Computed values

formula; symmetry; case; method; remark; result
Si substituting for Hf near the a-HfO2/a-InGaZn4O7 interface; -; 2.5 Å into the amorphous HfO2 from interface 1, at a site bonded to 7 O; DFT-HSE06; one site in one model; "net spin moment (charge state 0) 0.00 μB; length of the Si atom's shortest bond, to O (charge state 0) 1.605 Å; intrinsic atomic orbital (IAO) charge of the Si atom (charge state 0) 1.69 e"
bare RuO2(110) surface; -; ordered monolayer of the thiol C18H38S (R-SH → RS* + H*, R = octadecyl, H* on a surface anion), 5.1 molecules per nm², 2 per cell; rev-vdW-DF2; "this kind of calculation missed its lab check; r2SCAN+rVV10's magnetism here may be an artefact; without spin, though the layer may be magnetic"; monolayer thickness (from the uncoated surface's top atom to the molecules', not counting H) 22.7 Å
the aqueous cleavage of the Si-N bond of Si(NH2)2(OH)-NHSiH3 (a cluster model of silicon nitride) by HF; -; 1 further explicit water, etchant at 1 mol/L, associative path; LC-ωPBE-D3(BJ)/SMD//B3LYP-D4; "this method missed its lab check; probably overstates the barrier, as another protonated group would leave first; ωB97M-V's Si-N barriers are far below those from measured etch rates"; "Gibbs energy barrier at 25 °C (largest rise from the reactants or any minimum reached first) 73.8 kJ/mol; log10 of the Eyring rate per bond in s⁻¹ (25 °C, 1 mol/L of etchant) -0.1"
aqueous oxidation of the Si-H bond of Si(GeH3)3-H (a SiGe cluster model) by H2O2 with NH3; -; 3 further explicit waters, etchant at 1 mol/L, its parts already together, multistep oxidation; PBE0-D3(BJ)/SMD//B3LYP-D4; this method missed its lab check; "Gibbs energy of the reactant complex relative to the separated reactants (25 °C) 25.5 kJ/mol; Gibbs energy of the first transition state relative to the separated reactants (Si-O forms, 25 °C) 68.4 kJ/mol; Gibbs energy of the intermediate relative to the separated reactants (adduct, 25 °C) 54.7 kJ/mol; Gibbs energy of the second transition state relative to the separated reactants (H-O forms, Si-H breaks, O-O breaks and H transfer, 25 °C) 103.9 kJ/mol; Gibbs energy of the product complex relative to the separated reactants (25 °C) -381.1 kJ/mol"
(Sr, Zr)-codoped w-GaN with Sr on 12.5% and Zr on 12.5% of cation sites; -; stress-free, one quasi-random Ga36Sr6Zr6N48 cell; r²SCAN+rVV10; -; mean bond length of Sr 2.407 Å
amorphous Ga-Zn oxide (Ga:Zn = 1:2); -; "Ga atom (with a share of the trapped electrons; neighbours O at 1.87, 1.89 and 1.99 Å; nearest metal Zn at 2.40 Å; 1.77 Å from the defect) at an O vacancy with one H 3.8 Å away (charge -1; as H on metal; the missing O was bonded to 2 Ga and 1 Zn; the metals nearest to the vacant site are Zn at 1.7 Å, Ga at 1.8 Å, Zn at 2.1 Å, Zn at 2.4 Å and Zn at 2.8 Å)"; HSE06 on r²SCAN geometries; "such values missed their lab check; a learned potential made the glass; metals trap two of the electrons, and in HSE06 such forms are almost never as stable as charge +1"; "quadrupole coupling C_Q of ⁷¹Ga -29.0 MHz; field-gradient asymmetry η 0.65"
HI* on CH2CHCH2-precovered Ru(0001), 2.9 CH2CHCH2 nm⁻²; -; 1.02 nm² cell; r²SCAN+rVV10//rev-vdW-DF2; "the same calculation in rev-vdW-DF2 missed its lab check on clean surfaces; an adsorbed state may be short-lived"; change in adsorption energy from the clean surface (positive if weaker) -0.03 eV
tantalum metal; Im-3m, no. 229; Zn randomly substituted for Ta, 12.0 per 100 lattice sites; DFT-PBEsol; -; "typical distance from Zn to the nearest Zn 3.13 Å; typical distance from Zn to the nearest Ta 2.78 Å; typical distance from Ta to the nearest Ta 2.78 Å"
amorphous In-Ga-Zn oxide (In:Ga:Zn = 5:1:6); -; "In atom (with a share of the trapped electrons; neighbours O at 2.09, 2.10 and 2.17 Å; nearest metal Zn at 2.82 Å; 4.02 Å from the defect) at interstitial H (charge -1; as a hydroxyl; nearest metals Zn at 2.2 Å, Zn at 2.4 Å, In at 2.5 Å, Zn at 2.7 Å and In at 2.7 Å)"; LAK on r²SCAN geometries; "such values missed their lab check, which had only other elements; a learned potential made the glass; it may ionize in a larger cell; metals trap two of the electrons, and in HSE06 such forms are almost never as stable as charge +1"; "quadrupole coupling C_Q of ¹¹⁵In -337 MHz; field-gradient asymmetry η 0.50"
adsorbate-free W(110) surface; -; ordered monolayer of the carboxylic acid C13H23F3O2 (R-COOH → RCOO* + ½ H2, R = 12,12,12-trifluorododecyl), 4.04 molecules per nm², 2 per cell; BEEF-vdW on rev-vdW-DF2 geometries; "not checked against measurements; a carboxylate has bent over, and binds through its carbon too"; reaction energy per molecule (from the uncoated surface and the gas, negative if favourable) -2.58 eV
Ge_2Si≡Ge• near SiO2 on relaxed Si0.25Ge0.75(001); -; 0.5 Å into the Si0.25Ge0.75 from interface 2, total charge 0, reaction: Ge• + NH3 → Ge-NH2 + H; r²SCAN+rVV10 + transition-state theory with a kT/h prefactor; "one path at one site in one model; the bonds that change differ from those named; the released atom ends up bonded, not free; the reactants have a lower arrangement; not checked against measurements"; "log10 of the zero-point-corrected forward rate per second (at 125 °C) 3.1; log10 of the zero-point-corrected forward rate per second (at 400 °C) 7.4"
Al diffusion along the coincidence interface of Cu(111) with Ru(0001); -; matched at 13:12 surface cells, rotated by 16.1°, Ru strained by -2.7% and -2.7%; RPBE; "the same calculation in r2SCAN missed its lab check; an idealized interface"; "migration barrier of the pair of substitutional Al and a vacancy on Cu sites (along [-101]) 0.71 eV; migration barrier of the pair of substitutional Al and a vacancy on Cu sites (along [1-21]) 0.71 eV; migration barrier of the Al interstitial or interstitialcy (along [-101]) 0.36 eV; migration barrier of the Al interstitial or interstitialcy (along [1-21]) 0.36 eV"
baddeleyite (zirconium oxide); -; Nb-N pair (NbZr–NO), charge -1, spin 1/2, on the O site with 4 Zr at a mean 2.21 Å, about C1 symmetry, nucleus: O with 1 Nb at 2.03 Å and 2 Zr at 2.08 to 2.14 Å, 2.03 Å from the atom with the most spin; DD-PBE0 on HSE06 geometries; -; "isotropic ¹⁷O hyperfine coupling a 3.59 MHz; axial ¹⁷O hyperfine coupling b (A∥ = a + 2b) -3.24 MHz; quadrupole coupling eQVzz/h of ¹⁷O -1.48 MHz; net spin on the atom (in its Voronoi cell) 0.029 electrons"
interfacial Cl replacing Co in the CSL-matched interface of Ti(0001) with B20 CoSi(001); -; one solute atom per 1.15 nm², matched at 6:15 surface cells, rotated by 0°, Ti strained by 3.4% and -0.5%; DFT-PBEsol; "not checked against measurements; an idealized interface, with no sites tried inside the Ti; the partner has distorted; a lower, rearranged form isn't counted; the interface was relaxed in a higher electronic state; the solute relaxes over 1 Å off that site"; segregation energy from a substitutional site in bulk CoSi (negative if bound) (most stable site) -5.60 eV
SiO2(101) (α-cristobalite, 4.9 single silanols/nm²); -; "band of the Si-O stretch of OH bonded to Si (mixed with the bend of OH bonded to Si; motion of the slab's own bonds; the higher in wavenumber of 2 such; 5 modes per cell) at the reacting site before the step B-O-H* + HfCl4 → B-O-HfCl3* + HCl (earlier: BCl3 binds at O-H and loses Cl as HCl, then H2O replaces the grafted group's Cl with OH, releasing HCl (twice)), 1.6 nm² cell"; rev-vdW-DF2; not checked against measurements; infrared intensity (per cell, field normal to the surface) 350 km/mol
F-43m InP with [Sc_In] = 1.2×10²¹ cm⁻³ (6.25% of In sites); -; periodic array of neutral dopants, at the undoped r2SCAN+rVV10 lattice, no spin-orbit coupling; TASK on r²SCAN geometries; not checked against measurements; number of free carriers per dopant in the host's bands 0.00
m-hafnium dioxide; -; Y-Ta pair (YHf–TaHf), charge +1, spin 1/2, about C1 symmetry, nucleus: O with 3 Hf at 2.03 to 2.15 Å, 2.76 Å from the atom with the most spin; PBEsol on HSE06 geometries; -; "isotropic ¹⁷O hyperfine coupling a -5.73 MHz; axial ¹⁷O hyperfine coupling b (A∥ = a + 2b) -12.7 MHz; quadrupole coupling eQVzz/h of ¹⁷O -1.23 MHz; net spin on the atom (in its Voronoi cell) 0.081 electrons"
pentamolybdenum trisilicide; I4/mcm, no. 140; W5Si3-type structure, in shear on (110) along [1-11], other stresses relaxed; DFT-PBEsol; not checked against measurements; engineering shear strain at the peak stress 23.3 %
β-Ga2O3; C2/m; C on O's site, charge -1, spin 1/2, on the O site with 3 Ga at a mean 1.87 Å, about Cs symmetry, nucleus: Ga with 4 O at 1.84 to 1.85 Å, 3.36 Å from the atom with the most spin, mean of 2 alike; r²SCAN on HSE06 geometries; -; net spin on the atom (in its Voronoi cell) 0.000 electrons
bare InP(110) surface; -; "C atom (in C2H5Zn; bonded to 2 H, C and Zn) of the adsorbed product of the step ZnEt2 → ZnEt* + Et*, coverage 0.68 per nm²"; HSE06 ΔSCF on r²SCAN+rVV10 geometries; "not checked against measurements; the product may have lower forms"; core-level C 1s binding-energy shift (relative to C bonded to 2 H, C and Zn in gaseous ZnEt2) -0.65 eV
Sr/Nb co-doped tetragonal Hf0.5Zr0.5O2 (P42/nmc) with 6.25% Sr and 12.5% Nb on the cation sites; -; stress-free, one quasi-random Hf13Zr13Nb4Sr2O64 cell; DFT-HSE06; "not checked against measurements; the tetragonal cell is distorted, and is tetragonal only on average"; "shortest edge of the pseudocubic cell 5.087 Å; middle edge of the pseudocubic cell 5.112 Å; longest edge of the pseudocubic cell 5.339 Å"
Hhfac* → hfac* + H* on the Rh(100) surface; -; Hhfac: hexafluoroacetylacetone (enol), hfac: hexafluoroacetylacetonate; harmonic transition-state theory on rev-vdW-DF2; this method missed its lab check on barriers; "log10 of the forward rate constant in s⁻¹ (200 °C) 5.6; log10 of the forward rate constant in s⁻¹ (300 °C) 7.0; log10 of the forward rate constant in s⁻¹ (400 °C) 8.0; log10 of the backward rate constant in s⁻¹ (300 °C, per site at unit coverages) 5.3; log10 of the reaction probability per collision from the gas (300 °C) 0.0"
clean (001) surface of InAs in the β2(2×4) structure; -; reaction Si2H6(g) → SiH3* + SiH3* (dissociative adsorption) at the two atoms of one dimer (bare As and bare As), the dimer is a top one, 2.96 nm² cell; r²SCAN+rVV10; not checked against measurements; "adsorption energy before reaction (negative if bound) -0.38 eV; reaction energy (from the separated reactants to the product) 0.23 eV"
amorphous ternary oxide containing gallium and zinc in a mole ratio of 1 to 1; -; "O atom (bonded to 1 Ga and 2 Zn; 3.05 Å from the defect) at an O vacancy with one H 4.0 Å away (charge -1; as H on metal; the missing O was bonded to 2 Ga and 2 Zn; the metals nearest to the vacant site are Ga at 1.3 Å, Zn at 1.8 Å, Zn at 2.1 Å, Zn at 3.2 Å and Zn at 3.4 Å)"; DFT-r2SCAN; "such values missed their lab check; a learned potential made the glass; metals trap two of the electrons"; "quadrupole coupling C_Q of ¹⁷O 4.69 MHz; field-gradient asymmetry η 0.51"
MoCl5 adsorbed on amorphous Al2O3 with 7.2 F per nm²; -; coverage 0.90 per nm², intact; r²SCAN+rVV10; "one small patch, and a learned potential made the glass; the surface is metastable, as it has a lower form; at best metastable, as a reacted form is lower in r2SCAN+rVV10"; "shortest bond from adsorbate Cl to surface Al 2.29 Å; shortest bond from adsorbate Mo to surface F 2.26 Å; largest change in Mo-Cl bond length on adsorption 0.405 Å"
wurtzite Al0.67Sc0.33N(0001) capacitor with short-circuited Pt(111) electrodes; -; 8 cation planes thick, ordered alloy with zigzag chains of the rarer cation, fcc Pt strained to fit the film, abrupt single-domain model, polarized from bottom to top, with one added H atom in the top electrode, one per 55 Å², neutral cell; PBEsol with a finer k-mesh on r²SCAN+rVV10 geometries; not checked against measurements; formation energy of the added H (relative to H2 at 0 K, uncorrected) 0.00 eV
wurtzite Al0.67Sc0.33N(0001) capacitor with short-circuited Mo(110) electrodes; -; 8 cation planes thick, ordered alloy with zigzag chains of the rarer cation, bcc Mo strained to fit the film, single domain, with In in place of all the outermost cations at its top interface; RPBE on r²SCAN+rVV10 geometries; "not checked against measurements; an interface reacted"; "difference between the polarities in the two interfaces' mean electron barrier (polarized up minus down) -0.40 eV; energy difference between the polarities (polarized up minus down) -0.41 J/m²"
wurtzite Al0.67Sc0.33N(0001) capacitor with short-circuited Al(111) electrodes; -; 8 cation planes thick, ordered alloy with zigzag chains of the rarer cation, fcc Al strained to fit the film, abrupt single-domain model, polarized from bottom to top, with one N vacancy in the outermost layer at the bottom interface, one per 55 Å², neutral cell; r²SCAN+rVV10; "not checked against measurements; an electrode reconstructed"; "vacancy formation energy (relative to N2 at 0 K, uncorrected) 3.59 eV; number of electrons that the defect gives the bottom electrode's own atoms (Bader) 0.80; number of electrons that the defect gives the top electrode's own atoms (Bader) 0.02"
vacancy on the Si site near the SiO2-on-4H-SiC(1-100) interface; -; 5.5 Å into the 4H-SiC from interface 1, at a site bonded to 4 C; TASK; "one site in one model; the defect moves or rebonds away from this site; the same calculation in HSE06 missed its lab check"; "effective correlation energy U (charge +1) 0.89 eV; effective correlation energy U (charge 0) -0.90 eV; effective correlation energy U (charge -1) 1.06 eV"
Ge•(Si₂Ge) dangling bond near the relaxed Si0.75Ge0.25(001)/SiO2 boundary; -; 1.4 Å into the Si0.75Ge0.25 from interface 1, total charge +1, reaction: Ge-H + H on an anion → bare Ge + H2; HISS; "one path at one site in one model; the reactants have a lower arrangement; the same calculation in HSE06 missed its lab check"; energy of the initial state relative to the neutral dangling bond alone, H2 in the gas and a hole at the valence edge of Si0.75Ge0.25 0.03 eV
chlorine-modified silicon (100) (starting surface: clean, p(2×2) asymmetric dimers, amount added: 13.5 atoms/nm²); -; recoil ejection of SiCl3 from the surface, kick along the outward normal to the group SiCl3 as a whole, which has 1 Si-Si bond to the surface and whose Si lies 1.88 Å below the highest atom, 1.18 nm² cell at 0 K, one trajectory after a recoil of 3.445 eV, the departing fragment being the kicked atoms with any ligands that hung on them, less any that have broken away; r²SCAN molecular dynamics; may be off, as the trajectory didn't conserve energy well; "force pulling the departing fragment back (at 532.43 fs) -0.29 eV/Å; force pulling the departing fragment back (at 774.89 fs) -0.95 eV/Å; force pulling the departing fragment back (at 890.15 fs) 0.11 eV/Å"
gaseous Si(CH2SiMe3)Cl3; -; name: trichloro(trimethylsilylmethyl)silane; binary-encounter-Bethe (BEB) theory on G0W0 levels//ωB97X-D3(BJ); this method missed its lab check; peak total electron-impact ionization cross section 28.6 Å²